When a substitutional tellurium impurity at the arsenic site in WZ AlAs is calculated with the study of a defect in HSE06 (with r2SCAN+rVV10's lattice and size correction), the tellurium donor binding energy below the conduction band edge with the HSE06 hybrid functional is 0.12 eV, the HSE06 defect acceptor level above the VBM is 2.28 eV and the deepest defect energy level above the VBM or below the CBM, whichever is closer (DFT-HSE06) is 0.12 eV.